LaAu in Pm-3m by DFT-PBE (remark: doubtful: it includes the strain energy of another functional's geometry) -> heat of formation -0.73 eV/atom
MoReS$_2$Te$_2$ in Cm, sheet, 1 layer by r2SCAN+rVV10 (remark: doubtful: it includes the strain energy of another functional's geometry) -> heat of formation -0.32 eV/atom
WMoS$_4$ (tungsten molybdenum sulfide) in Pmma by DFT-r2SCAN (remark: doubtful: it includes the strain energy of another functional's geometry) -> heat of formation -0.94 eV/atom
CoNiGe2 in Pmc21 by DFT-PBE -> heat of formation -0.28 eV/atom
Si3C2Ge in Imm2 by MACE-MPA-0 (machine-learned potential) -> heat of formation 0.13 eV/atom
Mo$_3$Co$_3$Ge$_2$Si$_2$ in Pm by DFT-PBEsol -> heat of formation -0.22 eV/atom
K2MnTe2 in Ibam by PET-OMat-S (machine-learned potential) -> heat of formation -0.78 eV/atom
W3MoS5Te3 in Pm by SevenNet-0 (machine-learned potential) (remark: doubtful: it includes the strain energy of another functional's geometry) -> heat of formation -0.61 eV/atom
HfTi$_3$O$_8$ (hafnium titanium oxide) in Immm by rSCAN (remark: doubtful: it includes the strain energy of another functional's geometry) -> heat of formation -3.41 eV/atom
In$_3$GaAl$_4$ intermetallic in Pm by DFT-r2SCAN -> heat of formation 0.16 eV/atom
PtNiS$_2$ (platinum nickel sulfide) in R3m by rev-vdW-DF2 -> heat of formation -0.32 eV/atom
B2TaNbO8 in I-4m2 by DFT-PBE -> heat of formation -2.67 eV/atom